Computed values

theta-Al2O3 in C2/m, F on O's site next to interstitial H, charge -1, spin 1/2, on the O site with 3 Al at a mean 1.83 Å, about C1 symmetry, nucleus: O with 4 Al at 1.80 to 1.97 Å, 1.8 Å from the atom with the most spin by HSE06 (remark: this charge is never the stable one) => local p-channel spin population (PAW-sphere projection) 0.027 electrons
monoclinic gallium(III) oxide, defect pair of Ca incorporated on the Ga sublattice and Si incorporated on the Ga sublattice, charge +1, spin 1/2, on the Ga site with 4 O at a mean 1.84 Å and the Ga site with 6 O at a mean 2.00 Å, about C1 symmetry, nucleus: O with 3 Ga at 1.84 to 1.96 Å, 2.84 Å from the atom with the most spin by HSE06 => local p-channel spin population (PAW-sphere projection) 0.040 electrons
GaN (gallium(III) nitride), defect pair of As incorporated on the N sublattice and Fe incorporated on the Ga sublattice, charge -1, spin 2, about C1 symmetry, nucleus: N with 4 Ga at 1.95 to 1.98 Å, 2.69 Å from the atom with the most spin by HSE06 => local p-channel spin population (PAW-sphere projection) 0.018 electrons
4H-silicon carbide, defect pair of S incorporated on the C sublattice and O in an interstitial position, 4H polytype, charge +1, spin 1/2, on the quasi-cubic site of C, about C1 symmetry, nucleus: O with 3 Si at 1.67 to 1.78 Å, part of the defect, 2.1 Å from the atom with the most spin by HSE06 (remark: this charge is never the stable one) => local p-channel spin population (PAW-sphere projection) 0.093 electrons
MgO (magnesia), defect pair of B incorporated on the Mg sublattice and an O vacancy defect, charge 0, spin 1/2, about Cs symmetry, nucleus: O with 5 Mg at 1.96 to 2.05 Å, 2.81 Å from the atom with the most spin, mean of 2 alike by HSE06 => local p-channel spin population (PAW-sphere projection) 0.020 electrons
alpha-quartz silicon dioxide in P3_221, trigonal, defect pair of S incorporated on the O sublattice and Sn incorporated on the Si sublattice, charge -1, spin 1/2, about C1 symmetry, nucleus: O with 2 Si at 1.60 to 1.62 Å, 4.34 Å from the atom with the most spin by HSE06 => local p-channel spin population (PAW-sphere projection) 0.005 electrons
AlN (aluminum nitride), defect pair of B incorporated on the Al sublattice and Hf incorporated on the Al sublattice, charge 0, spin 1/2, about C1 symmetry, nucleus: N with 1 B at 1.58 Å, 2 Al at 1.94 to 1.95 Å and 1 Hf at 2.09 Å, 2.09 Å from the atom with the most spin by HSE06 => local p-channel spin population (PAW-sphere projection) 0.012 electrons
rutile titania in P4_2/mnm, tetragonal, Tc incorporated on the Ti sublattice, charge +2, spin 1/2, about C2 symmetry, nucleus: O with 1 Tc at 1.74 Å and 2 Ti at 2.20 Å, 1.74 Å from the atom with the most spin by HSE06 => local p-channel spin population (PAW-sphere projection) -0.036 electrons